magnesia, Cu incorporated on the Mg sublattice, charge -1, no free-carrier scattering, 1e20 defects/cm³ / r2SCAN + T-matrix and Boltzmann transport (remark: this method missed its lab check on dopants that give free carriers) / mean rate of pure mass-difference scattering of phonons by defects at 2 THz: 0.28 ns⁻¹ / mean rate of pure mass-difference scattering of phonons by defects at 3 THz: 2.0 ns⁻¹ / mean rate of pure mass-difference scattering of phonons by defects at 4 THz: 12 ns⁻¹ / mean rate of pure mass-difference scattering of phonons by defects at 6 THz: 170 ns⁻¹ / mean rate of pure mass-difference scattering of phonons by defects at 8 THz: 38 ns⁻¹ / mean rate of pure mass-difference scattering of phonons by defects at 12 THz: 18 ns⁻¹